Computed values

* hexagonal Cu6 Ta1 Zr2 in P6/mmm: DFT (r2SCAN) total DOS at the Fermi energy calculated with SOC 0.43 per eV per atom, cohesive energy per atom with spin-orbit coupling (SOC) 4.76 eV per atom
* tetragonal Ag2 In2 Li2 Sc1 Y1 in P-4m2: DFT (r2SCAN) average Bader volume per Li atom 3.7 Å3, average Bader volume per Y atom 17.3 Å3, average Bader volume per Sc atom 13.6 Å3, average Bader volume per Ag atom 27.5 Å3, average Bader volume per In atom 30.6 Å3